Calculated properties

| formula | case | theory | remark | equilibrium charge state for E_F = E_VBM of a-La2O3 [e] | equilibrium defect charge in the n-type limit, E_F = E_C of amorphous La2O3 [e] |
|---|---|---|---|---|---|
| V_O–2H complex near the interface of a-La2O3 on a-HfO2 | at a depth of 0.5 Å in amorphous HfO2 from interface 1 | HSE06 | one site in one model; shallow levels aren't counted; the passivant doesn't stay bonded at the defect; includes a wider rearrangement of the stack; its depth differs with its charge | 4 | -2 |